Calculated properties

RPBE run on TaNb4N5 [P-6m2] finished: mean density of states in a window of roughly ±0.2 eV centred on EF = 0.091 states/eV per atom
r2SCAN+rVV10 run on YCl [R-3m] (remark: doubtful: the average over energy may be far from the value at the Fermi level itself, and can even change the other way) finished: mean density of states in a window of roughly ±0.2 eV centred on EF = 1.806 states/eV per atom
rev-vdW-DF2 run on GaIn3Se4 [Cmmm] finished: mean density of states in a window of roughly ±0.2 eV centred on EF = 0.374 states/eV per atom
PBE+D4 run on AlCaAgAs2 [Pmmm] finished: mean density of states in a window of roughly ±0.2 eV centred on EF = 0.345 states/eV per atom
GGA-PBEsol run on α-Bi, -1.5% [1-100] uniaxial strain (remark: doubtful) finished: mean density of states in a window of roughly ±0.2 eV centred on EF = 0.078 states/eV per atom
r²SCAN run on FeMnY2O6 [Fm-3m], lattice fixed to that of La2MnFeO6 finished: mean density of states in a window of roughly ±0.2 eV centred on EF = 0.295 states/eV per atom, degree of spin polarisation around EF = -75.73 %, largest on-site spin moment = 3.642 Bohr magnetons
GGA-PBE run on ZrMoN2 [P4/mmm] finished: mean density of states in a window of roughly ±0.2 eV centred on EF = 0.666 states/eV per atom, average Fermi velocity = 4.980 10⁵ m/s
LDA+SOC run on B2 AlRu [Pm-3m] finished: mean density of states in a window of roughly ±0.2 eV centred on EF = 0.745 states/eV per atom, average Fermi velocity = 5.759 10⁵ m/s
LDA (VWN) run on bcc K (remark: doubtful: the k-mesh, or the interpolation on it, may be too coarse) finished: mean density of states in a window of roughly ±0.2 eV centred on EF = 0.740 states/eV per atom, average Fermi velocity = 8.288 10⁵ m/s
GGA-PBEsol run on GeV3C3Sn [Pmm2] finished: mean density of states in a window of roughly ±0.2 eV centred on EF = 0.542 states/eV per atom
PBE+rVV10L run on CdCaLi4Ge2 [R-3m] finished: mean density of states in a window of roughly ±0.2 eV centred on EF = 0.230 states/eV per atom
r²SCAN run on Pt3NiGeSi3 [Pm], at 16 GPa finished: mean density of states in a window of roughly ±0.2 eV centred on EF = 0.225 states/eV per atom
rSCAN run on BiLuO3 [I4/mcm] finished: mean density of states in a window of roughly ±0.2 eV centred on EF = 0.128 states/eV per atom
LDA run on Pb2HfNbO6 [P4/mmm] finished: mean density of states in a window of roughly ±0.2 eV centred on EF = 0.359 states/eV per atom
GGA-PBE run on BiMg2 [P6/mmm] (remark: doubtful) finished: mean density of states in a window of roughly ±0.2 eV centred on EF = 0.543 states/eV per atom
GGA-PBEsol run on BaAg2As2 [I4/mmm], +4.5% uniaxial strain along [100] finished: mean density of states in a window of roughly ±0.2 eV centred on EF = 0.376 states/eV per atom, strain energy = 9.838 meV per atom, σ (uniaxial, tension positive) = 3.116 GPa